With r2SCAN, we obtain for a neutral Kr interstitial in Ca6InO8 [Fm-3m] (30-atom cell, from the pure elements) a ΔE_f of 1.79 eV. Calculations on W3IrZrHf [R3m] with r2SCAN yield a K_0 of 238 GPa. With HSE06, we obtain for a (0 1 0) slab of ordered Hg0.5Zn0.5Se [Cm] (4.1 Å thick) a nearest-neighbor distance averaged over all atoms of 2.440 Å, a film thickness measured between the outermost atomic centers of 2.688 Å and a shortest nearest-neighbor distance of 2.383 Å. Calculations on a (0 1 0) slab of Sc4AsTe4 [C2/m] (4.0 Å thick) with HSE06 yield an average DOS within approximately ±0.2 eV of the Fermi level of 0.439 states/eV per atom. With SevenNet-l3i5 (machine-learned potential), we obtain for C_Ge (site 6 of 8) in Ge4Si3 [Cm] (substitution level 1/24) a ΔE_sub of 1.84 eV. Calculations on Pd_Ge in Co2MnGe [Fm-3m] (substitution level 1/8) with PBEsol yield a lattice parameter along the a axis of 5.654 Å, a mean dopant–neighbour distance over the 8 closest atoms of 2.549 Å and a change in average atomic volume of 0.059 %. With HSE06, we obtain for the (110) surface of Zr4VCN4 [I4mm] (9.0 Å film) (remark: doubtful: it includes the strain energy of another functional's geometry) a γ_surf of 1.51 J/m^2. With HSE06, we obtain for AlNi2Nb [P4/mmm] an average DOS within approximately ±0.4 eV of the Fermi level of 0.477 states/eV per atom. Calculations on a (1 1 0) slab of AlLa5Mg4 [P4/mmm] (8.2 Å thick) with BLYP yield an electron work function of 2.15 eV. With r2SCAN, we obtain for neutral V_Zr in cadmium hexafluorozirconate (CdZrF6) [Fm-3m] (32-atom simulation cell) a net spin magnetization integrated over the cell of 4 μ_B and a max. atomic spin moment m_s of 0.473 μ_B. Measurements on bulk NaCl (Fm-3m) find a band gap of 9.0 eV (approximate value). With HSE06@PBE, we obtain for a (0 0 1) slab of rocksalt table salt [Fm-3m] (14.0 Å thick) a calculated E_g of 6.40 eV. With MS0, we obtain for SnIr2U2 [P4/mbm] an average DOS within approximately ±0.4 eV of the Fermi level of 1.917 states/eV per atom, a spin polarization around the Fermi energy of 49.83 % and a max. atomic spin moment m_s of 0.933 μ_B. Calculations on MoTa7 [R-3m] with r2SCAN yield a volume per atom of 17.7 Å³/atom. With r2SCAN, we obtain for a (1 1 0) slab of NiTiSb [F-43m] (12.5 Å thick) a nearest-neighbor distance averaged over all atoms of 2.502 Å, a film thickness measured between the outermost atomic centers of 10.83 Å and a shortest nearest-neighbor distance of 2.368 Å. With PET-MAD-S 1.6+D3(BJ) (machine-learned potential), we obtain for a (1 0 0) slab of ordered FrBr0.8I0.2 [Immm] (7.9 Å thick) a γ_surf of 0.22 J/m^2. With GW (G₀W₀@r²SCAN), we obtain for a (1 0 0) slab of HfCa2O4 [Pbam] (5.7 Å thick) a calculated lowest direct bandgap of 3.652 eV.